Computed values

AlPtRuTi [P4mm] by r2SCAN meta-GGA -> Debye temperature (elastic) 400.4 K
Pd<sub>4</sub>Mo [I4/m] by r2SCAN meta-GGA -> volume per atom 14.8 Å³/atom
AlGaLa [P6<sub>3</sub>/mmc] by PET-OMat-S (machine-learned potential) -> elastic tensor component C<sub>44</sub> 54.24 GPa, Poisson's ratio (Hill) 0.193, isotropic aggregate V<sub>P</sub> 4.912 km/s, transverse sound velocity v<sub>t</sub> of the polycrystalline aggregate 3.030 km/s, Debye temperature (elastic) 342.0 K
AgCu<sub>3</sub>ScMg [R3m] by DFT-LDA -> DOS near E<sub>F</sub> (about ±0.4 eV) 0.528 states/eV per atom
Zn<sub>2</sub>SSe [R3m] by r2SCAN meta-GGA -> volume per atom 21.1 Å³/atom
Ag<sub>2</sub>Y<sub>2</sub>Te [P-6m2], using the Y<sub>2</sub>Cu<sub>2</sub>Te cell parameters by HSE06 hybrid DFT -> DOS near E<sub>F</sub> (about ±0.2 eV) 0.470 states/eV per atom
AuV<sub>2</sub>Ti<sub>2</sub> [I4/mmm] by GAM -> DOS near E<sub>F</sub> (about ±0.2 eV) 1.145 states/eV per atom
WMoSc<sub>2</sub>Mg<sub>2</sub>O<sub>8</sub> [C2/m], pressurized to 10 GPa by HSE06 hybrid DFT (remark: not the ground state) -> lowest optical phonon frequency at Γ (imaginary shown as negative) -255.8 cm⁻¹
AgAu<sub>6</sub> [P4/mmm] by GGA-PBEsol -> elastic tensor component C<sub>33</sub> 175.7 GPa, elastic tensor component C<sub>44</sub> 48.90 GPa, Poisson's ratio (Hill) 0.389, isotropic aggregate V<sub>P</sub> 3.393 km/s, transverse sound velocity v<sub>t</sub> of the polycrystalline aggregate 1.445 km/s, Debye temperature (elastic) 184.7 K
SnPt<sub>6</sub>Ta [P4/mmm] by GGA-PBEsol -> elastic tensor component C<sub>33</sub> 332.2 GPa, elastic tensor component C<sub>44</sub> 63.25 GPa, Poisson's ratio (Hill) 0.360, isotropic aggregate V<sub>P</sub> 4.243 km/s, transverse sound velocity v<sub>t</sub> of the polycrystalline aggregate 1.986 km/s, Debye temperature (elastic) 265.3 K
Hf<sub>2</sub>SnSiO<sub>8</sub> [Immm] by GGA-PBEsol -> low-frequency dielectric constant 19.9
AuV [P4/nmm], pressurized to 16 GPa by r2SCAN+SOC -> DOS near E<sub>F</sub> (about ±0.2 eV) 0.585 states/eV per atom, largest local magnetic moment (spin contribution) 0.748 Bohr magnetons, maximum magnitude of the site-projected orbital moment 0.006 Bohr magnetons
CuHf<sub>4</sub>N<sub>2</sub>S [P-6m2] by HISS -> DOS near E<sub>F</sub> (about ±0.2 eV) 0.229 states/eV per atom
CsAgO2 [C2/c], on the lattice of RbAgO2 by GGA-PBEsol (remark: without LO-TO splitting) -> maximum zone-center phonon frequency (no LO-TO splitting) 603 cm⁻¹
rock-salt MgSe [Fm-3m], uniaxial [111] strain of -3% by GGA-PBEsol (remark: without LO-TO splitting) -> maximum zone-center phonon frequency (no LO-TO splitting) 199 cm⁻¹
CuIrTi [Cmcm] by DFT-LDA -> DOS near E<sub>F</sub> (about ±0.2 eV) 0.684 states/eV per atom
CuCo<sub>3</sub> [I4/mmm] by r2SCAN+rVV10 -> volume per atom 10.9 Å³/atom
Sn<sub>3</sub>Ba<sub>2</sub>O<sub>8</sub> [C2/m], under biaxial strain of -0.75% in the (001) plane by SevenNet-l3i5 (machine-learned potential) -> volume per atom 16.8 Å³/atom
Y<sub>2</sub>Sr<sub>3</sub>O<sub>6</sub> [I4/mmm] by r2SCAN meta-GGA -> hole eff. mass (directional harmonic avg.) 1.431 mₑ
HgZnS<sub>2</sub> [Pmn2<sub>1</sub>] by PET-OMAD-S (machine-learned potential) -> shear modulus (VRH average) 16.26 GPa, Young's modulus E in the Hill approximation 44.53 GPa, highest Γ-point phonon frequency of the simulation cell 324.7 cm⁻¹, ZnS–HgS mixing energy (P42/mnm endmembers as reference) 32.30 meV/atom, Poisson's ratio (Hill) 0.370, isotropic aggregate V<sub>P</sub> 3.647 km/s
Cu<sub>2</sub>MgSiSeTe<sub>3</sub> [Cm] by r2SCAN meta-GGA -> unit-cell parameter a 8.515 Å, b 8.530 Å, c-axis length 7.133 Å, crystallographic density D<sub>x</sub> 5.075 g/cm3, mean nearest-neighbour distance 2.471 Å, β (conventional cell) 125.9 °
In [P6<sub>3</sub>/mmc], P63/mmc symmetry prior to optimization by GGA-PBEsol -> lowest optical phonon frequency at Γ (imaginary shown as negative) 14.75 cm⁻¹
Ga5As4Sb [Imm2], on the lattice of Al5As4Sb by PET-OMAD-S (machine-learned potential) (remark: without LO-TO splitting) -> maximum zone-center phonon frequency (no LO-TO splitting) 251 cm⁻¹
ZnIrY [Cmcm] by GGA-PBEsol -> DOS near E<sub>F</sub> (about ±0.2 eV) 0.453 states/eV per atom, shear modulus (VRH average) 51.65 GPa, Young's modulus E in the Hill approximation 136.8 GPa, Drude ħω_p (rms average over x, y and z) 3.874 eV, (ρλ)_avg over directions 16.88 10⁻¹⁶ Ω m², Poisson's ratio (Hill) 0.324
Pb3Sn2SeTe4 [R-3m], +1.6% biaxial strain in the (11-20) plane by GGA-PBEsol -> elastic strain energy 4.505 meV/atom, average in-plane normal stress (+ tensile, − compressive) 1.396 GPa
AlGa<sub>5</sub>P<sub>2</sub>As<sub>4</sub> [R3], uniaxial ε_[1-100] = +3.6%, ε<sub>⊥</sub> = 0 by HSE06 hybrid DFT -> lowest optical phonon frequency at Γ (imaginary shown as negative) 69.41 cm⁻¹
L12 PtFe<sub>3</sub> [Pm-3m], under biaxial strain of +2.4% in the (110) plane by GGA-PBEsol -> DOS near E<sub>F</sub> (about ±0.2 eV) 1.141 states/eV per atom, mean Fermi velocity ⟨v<sub>F</sub>⟩ 3.027 10⁵ m/s, spin polarization P close to the Fermi level -49.63 %, largest local magnetic moment (spin contribution) 2.712 Bohr magnetons, elastic strain energy 12.44 meV/atom, average in-plane normal stress (+ tensile, − compressive) 6.329 GPa [experiment: unstrained PtFe3 (Cu3Au type, Pm-3m): ordered moment = 2.7 μB (for Fe, 4.2 K, atomically ordered)]
AlHf<sub>2</sub>C [R3m] by r2SCAN meta-GGA -> crystallographic density D<sub>x</sub> 9.926 g/cm3, mean nearest-neighbour distance 2.443 Å, unit-cell parameter a 3.254 Å, c-axis length 21.67 Å, ⟨d<sub>NN</sub>⟩ (Hf site, 3-fold coordination) 2.257 Å [experiment: AlHf2C (P63/mmc): density = 9.94 g/cm³ (theoretical density from lattice parameters)]
Sn<sub>2</sub>Hf<sub>2</sub>Te<sub>3</sub>S<sub>5</sub> [P1] by rev-vdW-DF2 (remark: doubtful: it includes the strain energy of another functional's geometry) -> formation energy -0.87 eV/atom
SnMnSr<sub>2</sub>O<sub>6</sub> [I4/m], under biaxial strain of -2.4% in the (001) plane by GGA-PBEsol -> volume per atom 11.6 Å³/atom
Co<sub>2</sub>Ni<sub>2</sub>GePb [P4mm] by GGA-PBEsol -> formation energy 0.16 eV/atom
ZrK<sub>2</sub>Cl<sub>2</sub>I<sub>4</sub> [C2/m] by HLE16 (remark: doubtful) -> electron effective mass 2.36 mₑ